Computed values

Crystal & Symmetry & Functional & Average Bader volume of Sr [Å³] & Average Bader volume of Ru [Å³] & Average Bader volume of Cu [Å³] & Average Bader volume of Ge [Å³] \\
\hline
SrRuCuGe2 & I-4m2 & DFT-r2SCAN & 18.1 & 20.4 & 14.5 & 21.0 \\